Computed values

compound  space group  system  experimental value  method  calculated VBM–CBM gap [eV]
Zr<sub>3</sub>Ru<sub>2</sub>Fe  P4/mmm  under 12 GPa  -  PBEsol+DMFT  0.00
Mg2Ni3As  R-3m  -  -  HSE06  0.00
Ti<sub>2</sub>Ir<sub>4</sub>Ni<sub>2</sub>B  I4/mmm  -  -  BEEF-vdW  0.00
cassiterite (tin dioxide)  -  -  band gap = 3.6 eV (n-type)  GW (G₀W₀@PBEsol)  2.68